Calculated properties

EAM (force field) run on tetragonal intermetallic Pd3FeAg2 (No. 123) (remark: doubtful: it relaxed to a cell whose proportions differ from the given one's by over 8%) finished: elastic constant C44 = 59.73 GPa, Poisson's ratio (Hill average) = 0.368, longitudinal speed of sound in a polycrystal = 4.348 km/s, transverse speed of sound in a polycrystal = 1.984 km/s, elastic Debye temperature = 270.4 K
DFT (PBEsol) run on tetragonal lithium barium scandium antimonide LiBaScSb2 (No. 119) finished: elastic constant C44 = 21.81 GPa, Poisson's ratio (Hill average) = 0.272, longitudinal speed of sound in a polycrystal = 3.562 km/s, transverse speed of sound in a polycrystal = 1.993 km/s, elastic Debye temperature = 215.7 K
optPBE-vdW run on tetragonal AsBa2NSr (No. 123) finished: elastic constant C44 = 30.08 GPa, Poisson's ratio (Hill average) = 0.216, longitudinal speed of sound in a polycrystal = 4.078 km/s, transverse speed of sound in a polycrystal = 2.455 km/s, elastic Debye temperature = 258.9 K
PET-MAD-S 1.6 (machine-learned potential) run on Hg4SSe2Te (P-4m2) finished: elastic constant C44 = 20.37 GPa, Poisson's ratio (Hill average) = 0.364, longitudinal speed of sound in a polycrystal = 2.866 km/s, transverse speed of sound in a polycrystal = 1.325 km/s, elastic Debye temperature = 142.7 K
WC run on hexagonal sodium thallium selenide NaTlSe2 (No. 187) finished: elastic constant C44 = 15.63 GPa, Poisson's ratio (Hill average) = 0.332, longitudinal speed of sound in a polycrystal = 2.836 km/s, transverse speed of sound in a polycrystal = 1.421 km/s, elastic Debye temperature = 155.9 K
PET-OMAD-S (machine-learned potential) run on CaScAu2Ga2 (P-3m1) finished: elastic constant C44 = 27.48 GPa, Poisson's ratio (Hill average) = 0.277, longitudinal speed of sound in a polycrystal = 3.769 km/s, transverse speed of sound in a polycrystal = 2.092 km/s, elastic Debye temperature = 256.7 K
PET-OMAD-S (machine-learned potential) run on tetragonal barium gold phosphide BaAu2P2 (No. 139) finished: elastic constant C44 = 34.05 GPa, Poisson's ratio (Hill average) = 0.352, longitudinal speed of sound in a polycrystal = 3.579 km/s, transverse speed of sound in a polycrystal = 1.708 km/s, elastic Debye temperature = 209.3 K
PET-OMAD-S (machine-learned potential) run on Ti3Mo3C4N2 (P4mm) finished: elastic constant C44 = 108.2 GPa, Poisson's ratio (Hill average) = 0.285, longitudinal speed of sound in a polycrystal = 8.122 km/s, transverse speed of sound in a polycrystal = 4.453 km/s, elastic Debye temperature = 688.7 K
MACE-MPA-0 (machine-learned potential) run on NaAlZrO4 (I-4) finished: elastic constant C44 = 24.94 GPa, Poisson's ratio (Hill average) = 0.272, longitudinal speed of sound in a polycrystal = 4.932 km/s, transverse speed of sound in a polycrystal = 2.758 km/s, elastic Debye temperature = 354.3 K
Stillinger-Weber (force field) run on trigonal ordered Cd0.75Zn0.25Se0.75Te0.25 (No. 156) finished: elastic constant C44 = 27.11 GPa, Poisson's ratio (Hill average) = 0.273, longitudinal speed of sound in a polycrystal = 4.022 km/s, transverse speed of sound in a polycrystal = 2.246 km/s, elastic Debye temperature = 245.6 K
PET-OMat-S (machine-learned potential) run on LaNi2Ga (P63/mmc) finished: elastic constant C44 = 19.31 GPa, Poisson's ratio (Hill average) = 0.333, longitudinal speed of sound in a polycrystal = 4.061 km/s, transverse speed of sound in a polycrystal = 2.031 km/s, elastic Debye temperature = 257.2 K
PET-OMat-S (machine-learned potential) run on tetragonal lead cadmium zinc selenide PbCdZn6Se8 (No. 111) (remark: doubtful: the cell is unstable against strain in DFT) finished: elastic constant C44 = 2.53 GPa, Poisson's ratio (Hill average) = 0.426
PET-OMAD-S+D3(BJ) (machine-learned potential) run on rhombohedral strontium thallium oxide SrTl2O2 (No. 166) finished: elastic constant C44 = 27.63 GPa, Poisson's ratio (Hill average) = 0.297
MACE-MPA-0 (machine-learned potential) run on rhombohedral ordered Sn0.5Ge0.5S0.5Se0.5 (No. 160) finished: elastic constant C44 = 16.60 GPa, Poisson's ratio (Hill average) = 0.311, longitudinal speed of sound in a polycrystal = 3.100 km/s, transverse speed of sound in a polycrystal = 1.623 km/s, elastic Debye temperature = 185.8 K
PET-OMAD-S (machine-learned potential) run on rhombohedral beryllium cadmium zinc telluride Be3Cd2Zn2Te7 (No. 160) finished: elastic constant C44 = 20.01 GPa, Poisson's ratio (Hill average) = 0.299, longitudinal speed of sound in a polycrystal = 3.779 km/s, transverse speed of sound in a polycrystal = 2.025 km/s, elastic Debye temperature = 224.2 K
GFN1-xTB (tight binding) run on Ga2AlP2As (I-4m2) finished: elastic constant C44 = 44.56 GPa, Poisson's ratio (Hill average) = 0.271, Vickers hardness (empirical estimate) = 5.326 GPa, longitudinal speed of sound in a polycrystal = 5.480 km/s, transverse speed of sound in a polycrystal = 3.071 km/s, elastic Debye temperature = 360.8 K